First-principles data

the gas-phase insertion MoCl4 + SiH2 → Mo(SiH2Cl)Cl3 by collision theory for hard spheres 5 Å across (remark: not checked against measurements; no saddle was found, and the real rate may be far lower; may be far slower at low pressure) → log10 of an upper bound on the rate constant in cm³ molecule⁻¹ s⁻¹ (100 °C, high-pressure limit) -9.4, log10 of an upper bound on the rate constant in cm³ molecule⁻¹ s⁻¹ (200 °C, high-pressure limit) -9.3, log10 of an upper bound on the rate constant in cm³ molecule⁻¹ s⁻¹ (300 °C, high-pressure limit) -9.3, log10 of an upper bound on the rate constant in cm³ molecule⁻¹ s⁻¹ (400 °C, high-pressure limit) -9.2
reaction WOCl4* + Zn* → WOCl3* + ZnCl* on the W(110) surface by harmonic transition-state theory on rev-vdW-DF2 (remark: this method missed its lab check on barriers; only an estimate, as no saddle converged) → log10 of the forward rate constant in s⁻¹ (200 °C, per site at unit coverages) 12.9, log10 of the forward rate constant in s⁻¹ (300 °C, per site at unit coverages) 12.9, log10 of the forward rate constant in s⁻¹ (400 °C, per site at unit coverages) 12.9, log10 of the backward rate constant in s⁻¹ (300 °C, per site at unit coverages) 6.4
low-cristobalite SiO2 (101) facet terminated by single silanols at 4.9/nm², N atom (bonded to 2 C and Ga; accepting an H bond from O; one of 2 alike) of intact adsorbed Ga(NMe2)3, adsorption density 0.61 nm⁻² by r2SCAN ΔSCF on r2SCAN+rVV10 geometries (remark: not checked against measurements; at best metastable, as a reacted form is lower) → core-level N 1s binding-energy shift (relative to N bonded to 2 C and Ga in gaseous Ga(NMe2)3) 0.51 eV, initial-state part of the N 1s shift (relative to N bonded to 2 C and Ga in gaseous Ga(NMe2)3) 1.05 eV, final-state (screening) part of the N 1s shift (relative to N bonded to 2 C and Ga in gaseous Ga(NMe2)3) -0.54 eV
O-site F dopant in low-density a-InGaZnO4 (4.75 g/cc), nearest neighbors of the original O atom: Ga (1.88 Å), Zn (2.01 Å), In (2.26 Å), In (2.45 Å), E_F = E_C, vs. ½F2 and ½O2 by DFT-HSE06 (remark: a learned potential made the glass; not checked against measurements; one site in one model) → formation energy (charge +1) -0.64 eV, formation energy (charge -1) -0.56 eV
gas-phase fragmentation of precursor ion Mn(CO)5⁺ to product ion Mn(CO)4⁺ and neutral CO by ωB97M-V//ωB97X-D3(BJ) (remark: not checked against measurements; far from the other functionals; a ground state's spin is unsure) → dissociation energy at 0 K 1.10 eV
polar orthorhombic (Pca21) ZrO2, ε_xx = ε_yy = -2% referred to the polar phase's (111) plane, this phase's own lowest-energy orientation by DFT-r2SCAN (remark: not checked against measurements) → shortest edge of the pseudocubic cell 5.044 Å, middle edge of the pseudocubic cell 5.059 Å, longest edge of the pseudocubic cell 5.238 Å
SiH3SiH2 on O-precovered Ru(0001) (5.9 O/nm²), slab cell with a surface area of 1.02 nm² by optB88-vdW//rev-vdW-DF2 (remark: the same calculation in rev-vdW-DF2 missed its lab check on clean surfaces; an adsorbate has partly split) → formation energy (against SiH4(g) and H2(g)) -3.09 eV
cyclo[CH2CH2CH2CH2CH2]/CsCl-type RuSi(110) (Ru/Si termination) by rev-vdW-DF2 → longest C-C bond length within the adsorbate 1.55 Å
polar orthorhombic (Pca21) HfO2 with Sn on 3.12% of the cation sites and uncompensated vacancies on 1.56% of the O sites, stress-free, one quasi-random Hf31SnO63 cell by DFT-HSE06 (remark: not checked against measurements) → lattice constant a 5.257 Å, lattice constant b 5.028 Å, lattice constant c 5.072 Å
amorphous form of In2O3, O atom (bonded to 4 In; 2.59 Å from the defect) at an O vacancy holding two H (charge +2; as one H on metal and a hydroxyl; the missing O was bonded to 4 In; nearest metals In at 2.0 Å, In at 2.3 Å, In at 2.4 Å, In at 3.0 Å and In at 3.7 Å) by HSE06 on r2SCAN geometries (remark: such values missed their lab check; a learned potential made the glass) → quadrupole coupling C_Q of ¹⁷O -3.21 MHz
gaseous CuO, name: copper monoxide by binary-encounter-Bethe (BEB) theory on Hartree-Fock orbitals with an ωB97M-V threshold (remark: not checked against measurements; Hartree-Fock's electronic state may differ from DFT's) → electron-impact ionization rate coefficient (Maxwellian electrons, kT = 2 eV) 1e-16 m³/s, electron-impact ionization rate coefficient (Maxwellian electrons, kT = 3 eV) 8.1e-16 m³/s, electron-impact ionization rate coefficient (Maxwellian electrons, kT = 5 eV) 5.2e-15 m³/s, electron-impact ionization rate coefficient (Maxwellian electrons, kT = 10 eV) 2.7e-14 m³/s
amorphous In-Ga-Zn oxide (In:Ga:Zn = 2:2:1), O atom (bonded to 3 In and 1 Zn; 3.09 Å from the defect) at interstitial H (charge +1; as a hydroxyl; nearest metals Ga at 2.3 Å, Ga at 2.4 Å, Ga at 2.6 Å, Zn at 2.7 Å and In at 2.7 Å) by HSE06 on r2SCAN geometries (remark: such values missed their lab check; a learned potential made the glass) → quadrupole coupling C_Q of ¹⁷O 1.49 MHz
gaseous AsPhCl2 by PBE0-D3(BJ) → dipole moment 3.23 D, HOMO energy -7.79 eV, calculated HOMO-LUMO gap 6.01 eV, zero-point energy 245.9 kJ/mol, standard entropy at 298 K 408 J/(mol K), harmonic wavenumber of the strongest infrared band 382 cm-1
elemental silicon-I, S_Si, charge +1, spin 1/2, about C3v symmetry, nucleus: Si with 4 Si at 2.36 to 2.37 Å, 8.06 Å from the atom with the most spin, mean of 3 alike by DFT-HSE06 → net spin on the atom (in its Voronoi cell) 0.005 electrons, net s spin on the atom (in its PAW sphere) 0.001 electrons, net p spin on the atom (in its PAW sphere) 0.001 electrons
substitutional N on the O site in amorphous In-Ga-O (In:Ga = 1:1), O site originally coordinated by two Ga at 1.84 and 1.84 Å and one In at 2.18 Å by DFT-r2SCAN (remark: a learned potential made the glass; not checked against measurements, and a related check on crystals missed; a single hole may be bound too weakly; one site in one model; includes a lasting rearrangement of the glass) → transition level below conduction band (+1/0) 0.36 eV, transition level above valence band (+1/0) 1.38 eV
H⁻ + CHF2CHCF3⁺ (rearranged) ion-pair channel of gas-phase CF3CH2CHF2 under electron impact, parent molecule: 1,1,1,3,3-pentafluoropropane by r2SCAN-D4//ωB97X-D3(BJ) (remark: not checked against measurements) → thermochemical threshold energy at 0 K 12.66 eV
loss of one F atom from adsorbed CH3F to the surface, forming CH3* and F*, on Si-terminated CoSi2(111) by harmonic transition-state theory on rev-vdW-DF2 (remark: this method missed its lab check on barriers; only an estimate, as no saddle converged) → log10 of the forward rate constant in s⁻¹ (200 °C) 8.7, log10 of the forward rate constant in s⁻¹ (300 °C) 9.4, log10 of the forward rate constant in s⁻¹ (400 °C) 10.0, log10 of the backward rate constant in s⁻¹ (300 °C, per site at unit coverages) -5.6, log10 of the reaction probability per collision from the gas (300 °C) -3.0
clean Si(001)-(2×1) surface, reaction BH3(g) → BH2* + H* (dissociative adsorption; BH2 goes to the Sb atom and H to the Si atom) at the two atoms of one dimer (bare Si and bare Sb), in-plane supercell area 2.36 nm² by rev-vdW-DF2//r2SCAN+rVV10 (remark: not checked against measurements; other bonds change too) → reaction energy (from the separated reactants to the product) -1.40 eV
CH3NC(CH3)NCH2(a) → CH3CNCH3(a) + CH2N(a), θ-CuAl2(001), Al termination by r2SCAN+rVV10//rev-vdW-DF2 (remark: not checked against measurements) → reaction energy (each species adsorbed separately) 0.08 eV
gas-phase reaction HfCp2Me2 + H2O → HfCp2Me(OH) + CH4 by ωB97M(2)//PBE0-D3(BJ) (remark: not checked against measurements) → reaction enthalpy at 298 K -155.2 kJ/mol
HfO2 in the tetragonal P42/nmc phase with 6.25% lanthanum and 6.25% tantalum substitution on the cation sublattice, epitaxially strained to the (001) plane of the polar phase at -2% biaxial strain, in its own lowest-energy orientation, single Hf28La2Ta2O64 SQS by DFT-r2SCAN (remark: not checked against measurements; the tetragonal cell is distorted, and is tetragonal only on average) → mean optical permittivity 4.66
H2PO4⁻-assisted reaction Si(OSiH3)(OH)2-OSiH3 + H2O (aq, Si-O cleavage, SiO2 cluster model), 3 added explicit waters, c(etchant) = 1 mol/L, along the associative path by r2SCAN-D4/SMD//B3LYP-D4 (remark: this method missed its lab check) → Gibbs energy barrier at 25 °C (largest rise from the reactants or any minimum reached first) 56.3 kJ/mol, log10 of the Eyring rate per bond in s⁻¹ (25 °C, 1 mol/L of etchant) 2.9
substitutional F on the O site in amorphous In-Zn-O (In:Zn = 2:1), at the oxygen site whose three bonds to indium measured 2.04, 2.05 and 2.11 Å before defect formation by HSE06 (relaxed in HSE06) (remark: a learned potential made the glass; not checked against measurements; one site in one model; the ion has left its site, so it's more like an interstitial near a neutral vacancy) → transition level below conduction band (+1/-1) -0.97 eV
SrTiO3 (perovskite, 4 f.u. cell, 3 Ba in place of Sr), lowest arrangement found, (110) film at -2% biaxial strain, space group Pmm2, pseudocubic axes a ≤ b by DFT (LDA) (remark: not checked against measurements; for one orientation of the dopants) → lattice constant a 3.913 Å, lattice constant b 3.913 Å, lattice constant c 3.846 Å, volume per formula unit 58.85 Å³, mean bond angle at the anions that join octahedra 175.3 degrees, largest deviation of a cell angle from 90° 1.9 degrees
gas-phase dissociation Ca(allyl)2⁺ → Ca(allyl) + allyl⁺ by ωB97M-V//ωB97X-D3(BJ) (remark: not checked against measurements) → dissociation energy at 0 K 3.85 eV
aqueous oxidation of the Si-Si bond of Si(SiH3)(NH2)(OH)-SiH3 (a cluster model of silicon with nitrogen) by peracetic acid, with 3 extra water molecules treated explicitly, 1 mol L⁻¹ etchant, oxidation via a multistep mechanism by B3LYP-D4/C-PCM (remark: this method missed its lab check) → Gibbs energy rise at 25 °C (between the two points that set ωB97M-V's barrier) 41.3 kJ/mol
cubic RuAl (ruthenium monoaluminide) (#221), P bound to the Ru vacancy by DFT-r2SCAN (remark: not checked against measurements) → log10 of the vacancies per host atom needed to trap half of the P (100 °C) -66.7, log10 of the vacancies per host atom needed to trap half of the P (400 °C) -37.6, log10 of the vacancies per host atom needed to trap half of the P (800 °C) -24.1
Σ27 (552)[1-10] symmetric tilt grain boundary in fcc Ir by PBEsol + spin-orbit coupling + Landauer transport (remark: the same calculation in r2SCAN missed its lab check) → specific resistance 0.689 fΩ m², mean electron reflection probability 56.5 %, Landauer conductance per area 0.8210 ×10¹⁵ S/m²
the gas-phase dissociation SiPh(OMe)2 → SiPh(OMe) + OCH3 by PBE0-D3(BJ)//ωB97X-D3(BJ) (remark: not checked against measurements) → bond dissociation energy at 0 K 3.19 eV
an adatom of S on free-standing monolayer MoS2 (2H) under 4% biaxial tension by DFT-HSE06 (remark: not checked against measurements) → binding energy of the free neutral atom to the sheet (positive if bound) 1.74 eV
acid hydrolysis of the In–Sb bond in the InSb cluster model In(OH)2(H2O)-SbH2 by aqueous H3O⁺, reactants plus 3 explicit H2O, etchant conc. 1 M, hydrolysis route by ωB97M-V/C-PCM//B3LYP-D4 (remark: this method missed its lab check; the metal has fewer neighbors than in many solids, so may react far more easily than its film; the metal may hold too few waters; ωB97M-V's barriers on metals are below measured ones) → Gibbs energy barrier at 25 °C (largest rise from the reactants or any minimum reached first) 127.1 kJ/mol, log10 of the Eyring rate per bond in s⁻¹ (25 °C, 1 mol/L of etchant) -9.5
P substituting for Al at the coincidence interface of Al-terminated θ-CuAl2(001) with two sheets of graphene, one solute in every 1.08 nm², 3:20 surface cells coincident, 15° twist, graphene lattice strained by 3.5% and -0.4% by r2SCAN+rVV10 (remark: the same calculation in r2SCAN missed its lab check; an idealized interface, with no sites tried inside the graphene) → Rice-Wang change in the work of separation per solute atom (negative if embrittling) (solute on the CuAl2 fracture surface) 0.03 eV, change in the work of separation per area (solute on the CuAl2 fracture surface) 0.00 J/m²